First-principles data

BCl₂* → BCl* + Cl* on Ru(0001) already carrying 23.6 × 10¹⁴ B adatoms/cm² (lateral cell area: 1.02 nm²) was studied in optB88-vdW//rev-vdW-DF2 (remark: not checked against measurements; the surface itself rearranges; the layer has a lower arrangement that the search missed; the search may have missed a lower arrangement of the layer), where its reaction energy (each species adsorbed separately) equals -0.69 eV.

the reaction MoO(PhMe)* → MoO* + PhMe* on Mo(110) was studied in RPBE//rev-vdW-DF2 (remark: this method puts whole depositions too far uphill), where its reaction energy (each species adsorbed separately) equals 0.16 eV.